Simulation summary

Crystal; Space group; System; Method; Remark; Result
β-B2O3; Cmc21; -; r²SCAN; -; "average on-site IFC (B) 523 N/m; average on-site IFC (O) 477 N/m"
KCdCl3; Pnma; conduction electrons; HSE06 + SOC; -; "S (900 K, doping 1e+18 cm⁻³) -526 μV/K; S (900 K, doping 1e+19 cm⁻³) -329 μV/K; S (900 K, doping 1e+20 cm⁻³) -148 μV/K"
MgZnSi2As4; I-4; -; r²SCAN; -; "√⟨u_c²⟩ of As at 298 K 0.092 Å; root-mean-square displacement of arsenic perpendicular to the c axis at 298 K 0.088 Å"
Sr2BiVO6; Cmc21; conduction electrons; r2SCAN + SOC; -; "largest ratio of power factor to scattering time at 300 K 7.7 ×10¹⁰ W/(m K² s); largest ratio of power factor to scattering time at 600 K 8.6 ×10¹⁰ W/(m K² s); largest ratio of power factor to scattering time at 900 K 8.5 ×10¹⁰ W/(m K² s)"
SrBiO2I; Cmcm; T/K = 300; r²SCAN; -; "median MFP of heat-carrying phonons 17 nm; thermal-conductivity-weighted median phonon group velocity 1.8 km/s; median heat-carrier lifetime 11 ps"
Sr2AgF8; Immm; at 300 K; r²SCAN; -; "lattice heat conductivity 1.7 W m⁻¹ K⁻¹; κL (isotopically pure) 1.7 W m⁻¹ K⁻¹; κph with boundary scattering for 100 nm grains 1.5 W m⁻¹ K⁻¹; lattice thermal diffusivity 0.60 mm²/s; CV 2.77 MJ/(m³ K); heat-capacity-weighted phonon–phonon linewidth in per cent of frequency 5.7"
Zn3BeO4; Pmn21; -; r²SCAN; -; average longitudinal optical (LO) phonon energy 77 meV
AgIn4AlTe8; P-42m; -; r2SCAN+rVV10 and r2SCAN; -; "stiffness matrix element C11 43.5 GPa; stiffness matrix element C12 25.4 GPa; stiffness matrix element C13 22.9 GPa; stiffness matrix element C33 39.4 GPa; stiffness matrix element C44 18.9 GPa; stiffness matrix element C66 22.5 GPa"
X1-Tm2SiO5; -; T/K = 300; r²SCAN; -; "a-axis lattice thermal conductivity 2.6 W m⁻¹ K⁻¹; lattice thermal conductivity along [010] 4.3 W m⁻¹ K⁻¹; phonon thermal conductivity parallel to c 4.5 W m⁻¹ K⁻¹"
Rb2Ga2P2S9; Pmn21; -; r2SCAN and r2SCAN+rVV10; signs depend on the cell's orientation; "r51 2.22 pm/V; r33 -2.05 pm/V; r13 1.81 pm/V; r42 -1.07 pm/V; r23 -0.24 pm/V"
w-BN; P63mc; holes; HSE06 + SOC; -; "S (900 K, doping 1e+18 cm⁻³) 686 μV/K; S (900 K, doping 1e+19 cm⁻³) 488 μV/K; S (900 K, doping 1e+20 cm⁻³) 293 μV/K; S (900 K, doping 1e+21 cm⁻³) 125 μV/K"
LaInTe2; Amm2; -; HSE06 + SOC; -; "thermoelectric power of the undoped crystal at 300 K -364 μV/K; thermoelectric power of the undoped crystal at 600 K -168 μV/K; thermoelectric power of the undoped crystal at 900 K -90 μV/K"